First-principles data

Task: estimate the PBEsol on HSE06 geometries result for a silicon–oxygen defect pair (Si(Hf)–O(i)) in ordered Hf0.5Zr0.5O2 in No. 7 (polar orthorhombic phase, Hf and Zr in alternate (001) planes, charge +1, spin 1/2, about C1 symmetry, nucleus: O with 2 Zr at 2.11 to 2.29 Å and 2 Hf at 2.16 to 2.27 Å, 3.51 Å from the atom with the most spin) (remark: this charge is never the stable one).
Answer: a_iso(¹⁷O) -6.92 MHz, ¹⁷O dipolar hyperfine coupling T (A∥ = a_iso + 2T) -7.23 MHz, ¹⁷O quadrupole coupling constant -1.34 MHz and local spin population from Voronoi analysis 0.044 electrons

Task: estimate the DD-PBE0 on HSE06 geometries result for a lithium–vacancy defect pair (Li(Ga)–v(O)) in beta-Ga2O3 in No. 12 (charge +1, spin 1/2, on the Ga site with 4 O at a mean 1.84 Å and the O site with 3 Ga at a mean 1.91 Å, about C1 symmetry, nucleus: O with 3 Ga at 1.86 to 2.01 Å, 2.53 Å from the atom with the most spin).
Answer: a_iso(¹⁷O) -31.4 MHz, ¹⁷O dipolar hyperfine coupling T (A∥ = a_iso + 2T) -21.8 MHz, ¹⁷O quadrupole coupling constant 3.34 MHz and local spin population from Voronoi analysis 0.123 electrons

Q: What does DD-PBE0 on HSE06 geometries give for F on O's site next to In on Hf's site in monoclinic HfO2 in P21/c (charge +1, spin 1/2, on the O site with 3 Hf at a mean 2.08 Å, about C1 symmetry, nucleus: O with 2 Hf at 2.04 to 2.10 Å and 1 In at 2.09 Å, 2.81 Å from the atom with the most spin)?
A: The a_iso(¹⁷O) is -4.32 MHz, the ¹⁷O dipolar hyperfine coupling T (A∥ = a_iso + 2T) is -5.43 MHz, the ¹⁷O quadrupole coupling constant is -2.48 MHz and the local spin population from Voronoi analysis is 0.029 electrons.

Task: estimate the r2SCAN on HSE06 geometries result for zirconium-site iridium (Ir(Zr)) in monoclinic ZrO2 (charge +3, spin 2, about C1 symmetry, nucleus: O with 1 Ir at 1.86 Å and 2 Zr at 2.20 to 2.26 Å, 1.86 Å from the atom with the most spin) (remark: in a test radical the isotropic part was over 25% off the all-electron value).
Answer: a_iso(¹⁷O) -9.86 MHz and ¹⁷O dipolar hyperfine coupling T (A∥ = a_iso + 2T) 6.24 MHz

Q: What does PBEsol on HSE06 geometries give for Ir on Al's site in alpha-Al2O3 in R-3c (charge -1, spin 1/2, about C1 symmetry, nucleus: O with 3 Al at 1.83 to 2.00 Å and 1 Ir at 2.08 Å, 2.08 Å from the atom with the most spin)?
A: The a_iso(¹⁷O) is -7.69 MHz, the ¹⁷O dipolar hyperfine coupling T (A∥ = a_iso + 2T) is -2.08 MHz, the ¹⁷O quadrupole coupling constant is 2.87 MHz and the local spin population from Voronoi analysis is 0.010 electrons.

Q: What does DD-PBE0 on HSE06 geometries give for hafnium-site manganese (Mn(Hf)) in hafnon (HfSiO4) (charge +1, spin 2, about Cs symmetry, nucleus: O with 1 Si at 1.66 Å and 1 Hf at 2.16 Å, 2.92 Å from the atom with the most spin) (remark: the ground state is unsure)?
A: The a_iso(¹⁷O) is -12.8 MHz, the ¹⁷O dipolar hyperfine coupling T (A∥ = a_iso + 2T) is -29.5 MHz, the ¹⁷O quadrupole coupling constant is -13.0 MHz and the local spin population from Voronoi analysis is 0.753 electrons.

Task: estimate the HSE06 result for an aluminum–gallium defect pair (Al(Si)–Ga(Si)) in α-quartz SiO2 (charge -1, spin 1/2, about C1 symmetry, nucleus: O with 1 Si at 1.58 Å and 1 Al at 1.70 Å, 2.71 Å from the atom with the most spin).
Answer: a_iso(¹⁷O) -1.24 MHz, ¹⁷O dipolar hyperfine coupling T (A∥ = a_iso + 2T) -4.45 MHz, ¹⁷O quadrupole coupling constant -3.61 MHz, asymmetry of the EFG tensor 0.29, local spin population from Voronoi analysis 0.023 electrons and site-projected net spin of p character (PAW sphere) 0.021 electrons

Q: What does r2SCAN on HSE06 geometries give for As on Ge's site next to interstitial H in rutile GeO2 in P42/mnm (charge +1, spin 1/2, about C1 symmetry, nucleus: O with 2 Ge at 1.88 to 1.89 Å and 1 As at 1.92 Å, 1.92 Å from the atom with the most spin) (remark: this charge is never the stable one; in a test radical the isotropic part was over 25% off the all-electron value)?
A: The a_iso(¹⁷O) is -118 MHz and the ¹⁷O dipolar hyperfine coupling T (A∥ = a_iso + 2T) is -13.4 MHz.